According to PET-OMAD-S (machine-learned potential), Al$_{3}$AsP$_{2}$ (Pmn2$_{1}$) has a formation energy from the elements of -0.5 eV atom⁻¹.

According to PET-MAD-S 1.6 (machine-learned potential), Al$_{3}$Au$_{4}$Ca (P4/mmm) has a Voigt–Reuss–Hill shear modulus of 20.30 GPa, a polycrystalline Young's modulus (Hill) of 56.90 GPa, an elastic stiffness constant C$_{11}$ of 135.2 GPa, an elastic stiffness constant C$_{12}$ of 72.64 GPa, an elastic stiffness constant C$_{13}$ of 79.21 GPa and an elastic stiffness constant C$_{33}$ of 136.2 GPa.

At the mBEEF level, CoNi$_{4}$Pd (F$\bar{4}$3m) shows a calculated E$_{g}$ of 0.0 eV.

At the HSE06+D3(BJ) level, F$_{2}$N$_{2}$Zn (C2/m) (at 0.5 GPa) shows a volume per atom of 14 A^3/atom.

At the PBEsol level, Ag$_{2}$Ga$_{3}$LiO$_{6}$ (C2/m) (remark: doubtful: the cell and its end members may not have kept one structure) shows an enthalpy of mixing ΔH$_{mix}$ from the R$\bar{3}$m end members AgGaO$_{2}$ and LiGaO$_{2}$ of 77.72 meV per atom.

At the PBEsol level, BrF$_{2}$IPdRb$_{2}$ (Pm) shows a bulk modulus K of 13 GPa.

At the r²SCAN level, Ba$_{3}$OSi (Imma) shows a density of 4.915 g/cm³, a mean nearest-neighbour distance of 2.832 Å, a unit cell dimension a of 7.559 Å, a lattice parameter b of 10.77 Å, a c lattice constant of 7.569 Å and a mean interatomic distance between barium and its 2 nearest neighbouring atoms of 2.727 Å.

At the r²SCAN level, pyrite-type SnO2 (Pa-3) (+2.25% shear strain between [110] and [001]) shows a strain energy of 2.135 meV per atom and a shearing stress of 2.746 GPa.

According to r²SCAN, AlAs$_{2}$Ga (P3m1) (+1.5% biaxial strain in the (0001) plane) has a strain energy of 5.332 meV per atom and an average in-plane normal stress (+ tensile, − compressive) of 2.488 GPa.

At the r²SCAN level, As$_{2}$PbRb$_{2}$ (Ibam) shows a directional harmonic mean hole mass ⟨1/m$_{h}$*⟩⁻¹ of 1.299 m0 and a highest Gamma-point phonon wavenumber of the calculated cell of 192.2 cm^-1.

According to rev-vdW-DF2, AlAuS$_{2}$ (Ibam) (remark: without LO-TO splitting) has a top zone-centre optical mode of 487 cm^-1.

According to PET-OMAD-S (machine-learned potential), C$_{6}$Ta$_{3}$TiV$_{2}$ (P3m1) has a Voigt–Reuss–Hill shear modulus of 173.0 GPa, a polycrystalline Young's modulus (Hill) of 432.6 GPa, an elastic stiffness constant C$_{11}$ of 513.5 GPa, an elastic stiffness constant C$_{12}$ of 163.9 GPa, an elastic stiffness constant C$_{13}$ of 193.9 GPa and an elastic stiffness constant C$_{33}$ of 467.0 GPa.